Calculated properties

trinickel aluminide (Ni3Al) in Pm-3m, #221, S(i) defect, under 1 bar of S2, if no compound forms by r2SCAN+rVV10 on rescaled r2SCAN geometries (remark: not checked against measurements; run without spin, though r2SCAN would give the crystal moments) -> log10 of the sulfur solubility (atoms per host atom) at 100 °C -13.8, log10 of the sulfur solubility (atoms per host atom) at 400 °C -10.4, log10 of the sulfur solubility (atoms per host atom) at 800 °C -8.7
titanium (Ti) in P6_3/mmc, #194, S at a vacancy trap site, vacancies in equilibrium, under 1 bar each of H2S and H2, if no compound forms by DFT (r2SCAN) (remark: not checked against measurements; beyond the dilute limit, so only a formal value) -> log10 of the sulfur solubility (atoms per host atom) at 100 °C 12.0, log10 of the sulfur solubility (atoms per host atom) at 400 °C 5.9, log10 of the sulfur solubility (atoms per host atom) at 800 °C 3.2
cobalt (Co) in P6_3/mmc, #194, S at a vacancy trap site, ferromagnetic, vacancies in equilibrium, under 1 bar each of H2S and H2, if no compound forms by PBEsol on rescaled RPBE geometries (remark: not checked against measurements) -> log10 of the sulfur solubility (atoms per host atom) at 100 °C -5.9, log10 of the sulfur solubility (atoms per host atom) at 400 °C -3.7, log10 of the sulfur solubility (atoms per host atom) at 800 °C -2.5
ruthenium (Ru) in P6_3/mmc, #194, S at a vacancy trap site, vacancies in equilibrium, under 1 bar of S2, if no compound forms by r2SCAN+rVV10 on rescaled r2SCAN geometries (remark: not checked against measurements) -> log10 of the sulfur solubility (atoms per host atom) at 100 °C -18.8, log10 of the sulfur solubility (atoms per host atom) at 400 °C -12.0, log10 of the sulfur solubility (atoms per host atom) at 800 °C -8.7